Simulation summary

formula	case	theory	remark	average interatomic distance in the bonds that stretch [angstrom]	longitudinal interatomic force constant (Cartesian IFC) of the bond [eV/Å²]	hydrogen-bond length from H to H [Å]
α-cristobalite SiO₂(101) with a single-silanol density of 4.9 nm⁻²	band of the O-H stretch of hydrogen-bonded OH bonded to Si (the lower in wavenumber of 2 such; one mode per cell) at the reacting site after the step O-Hf(C5H5)(NMe2)2* → O-HfH(C5H5)(NMe2)* + MeN=CH2 (earlier: HfCp(NMe2)3 binds at O-H and loses NMe2 as HNMe2), cell area 1.6 nm²	r2SCAN+rVV10	the product may have lower forms	0.975	42.1	1.66